Simulation summary

4H-carborundum [P6₃mc], As_Si–Mg_Si pair, 4H polytype, charge 0, spin 1/2, on the quasi-cubic site of Si and the quasi-cubic site of Si, about C1 symmetry, nucleus: Si with 4 C at 1.85 to 1.89 Å, 1.85 Å from the atom with the most spin, the lower in isotropic coupling's size of 2 such
functional: hybrid DFT (HSE06)
remark: the isotropic part lacks core polarization
isotropic ²⁹Si hyperfine coupling a: 29.9 MHz
axial ²⁹Si hyperfine coupling b (A∥ = a + 2b): 0.60 MHz

elemental silicon-I, Cuᵢ center, charge 0, spin 1/2, about Td symmetry, nucleus: Si with 4 Si at 2.35 to 2.36 Å, 4.78 Å from the atom with the most spin, mean of 4 alike
functional: DD-PBE0 on HSE06 geometries
remark: probably depends on the cell's size; the isotropic part lacks core polarization
isotropic ²⁹Si hyperfine coupling a: -63.4 MHz
axial ²⁹Si hyperfine coupling b (A∥ = a + 2b): -2.22 MHz

beta-trisilicon tetranitride, Al_Si–Si_N pair, charge +1, spin 1/2, on the N site with 3 Si at a mean 1.73 Å, about C1 symmetry, nucleus: Si with 3 N at 1.70 to 1.73 Å and 1 Si at 2.21 Å, 2.21 Å from the atom with the most spin
functional: DD-PBE0 on HSE06 geometries
remark: this charge is never the stable one; the isotropic part lacks core polarization
isotropic ²⁹Si hyperfine coupling a: -33.0 MHz
axial ²⁹Si hyperfine coupling b (A∥ = a + 2b): -4.50 MHz